compound	space group	system	method	remark	substitutional energy [eV]
HgAl2Po4	I-4	Te substituting for Po, 1 in 20	LDA	doubtful: it includes the strain energy of another functional's geometry	-0.33
tetragonal CaRhGa$_{3}$	I4mm, no. 107	Si on the Ga site (8-fold site), 1 in 15	MACE-MPA-0 (machine-learned potential)	-	-0.13
trigonal Ti$_{3}$NbZn$_{8}$	P3m1, no. 156	Ni on the Zn site (site 1 of 4), 1 in 24	PBEsol	-	-0.15
monoclinic InGa$_{5}$N$_{2}$As$_{4}$	Pm, no. 6	Bi on the As site (site 3 of 4), 1 in 8	r²SCAN	-	1.57